DFT results

## Ru4CrNb5 (P4/mmm)
r2SCAN results
μ0M: 0.039 T
spin polarisation at the Fermi level: -13 %

## TiAcCsS4 (P21/m)
r²SCAN+rVV10 results
Cs-site Vzz: 4.56 ×10²¹ V/m²
quadrupole asymmetry parameter for cesium: 0.11
absolute value of eQV_zz/h at the cesium nucleus: 0.378 MHz
highest-frequency Cs NQR line: 0.081 MHz
Ac-site Vzz: 19.3 ×10²¹ V/m²
quadrupole asymmetry parameter for actinium: 0.49

## SnAu2Mg (Pm)
r2SCAN results
interband ε2 at 0.5 eV: 96
interband ε2 at 0.75 eV: 81
interband ε2 at 1 eV: 53
interband ε2 at 1.25 eV: 35
interband ε2 at 1.5 eV: 26
interband ε2 at 2 eV: 19

## La3OS3 (Pnma)
r2SCAN results
V/N: 23 Å³/atom

## RbCdIn6 (P4/mmm)
r2SCAN results
interband ε2 at 3 eV: 12
interband ε2 at 5 eV: 2.6

## SnZnHfMg (Pmmm)
r2SCAN results
DOS at EF: 0.35 per eV per atom

## VSrO3 (I4/mcm)
HSE06 results
highest V on-site moment magnitude within atom-centered spheres: 0.76 Bohr magnetons

## Ga8RuY2 (P4/mmm)
r2SCAN results
formation energy: -0.5 eV per atom